Simulation summary

DFT (r2SCAN) gives the (110) facet of BaCuGa (space group I4$_1$md) a work function of 2.6 eV. hybrid DFT (HSE06) predicts that Ti$_7$Sn$_{16}$SeO$_{48}$ (space group Cmmm) has a volume of 12 Å³/atom. DFT (r2SCAN) gives the (110) facet of Ba$_4$ZnO (space group Cmcm) a surface energy of 0.3 J/m2. r²SCAN+rVV10 predicts that Er$_2$TeSe$_2$ (space group Immm) has a density of 6.74 g/cm³ and an energy above competing phases of 17 meV/atom. DFT (r2SCAN) gives BaZn$_3$Al$_2$ (space group Cmcm) a net magnetic moment of 0.0 μB/atom. DFT (r2SCAN) predicts that Fe$_2$Co$_3$Al (space group P$\bar{3}$m1) has a volume of 11 Å³/atom. DFT (r2SCAN) gives the (0001) facet of NaTaS$_2$ (space group P6$_3$/mmc) (differently terminated) (remark: may be polar) a surface energy of 1.1 J/m2. DFT (PBEsol) predicts that the (111) facet of Au$_2$CuAl (space group Pmm2) has a surface energy of 1.1 J/m2. DFT (PBEsol) predicts that Sm$_3$IrIn$_5$ (space group P$\bar{6}$2m) has a density of 9.33 g/cm³, an energy above competing phases of -4 meV/atom and a states at Fermi level of 0.44 per eV per atom. HSE06, as a correction to r²SCAN predicts that the (10$\bar{1}$0) facet of wurtzite MgTe has an ionisation energy by HSE06 at the most stable face of 6.43 eV and an electron affinity by HSE06 of 3.12 eV. DFT (r2SCAN) gives Sc$_4$Os$_3$In (space group P4/mmm) a net magnetic moment of 0.0 μB/atom. r²SCAN+rVV10 gives AgCu$_3$In$_4$Te$_8$ (space group P1) a formation energy of -0.3 eV/atom. DFT (r2SCAN) gives the (102) facet of BaSrScGaSnO$_3$ (space group P4/nmm) a surface energy of 0.7 J/m2. DFT (r2SCAN) gives the (102) facet of NbO$_2$ (space group I4$_1$/amd) a work function of 3.1 eV. DFT (r2SCAN) predicts that Hf$_9$Pd$_4$Au (space group P4/mmm) has a density of 13.64 g/cm³, an energy above competing phases of 19 meV/atom, a cohesive energy of 6.01 eV/atom and a states at Fermi level of 0.67 per eV per atom. r²SCAN+rVV10 gives K$_5$PS (space group P6$_3$/mmc) a volume of 34 Å³/atom.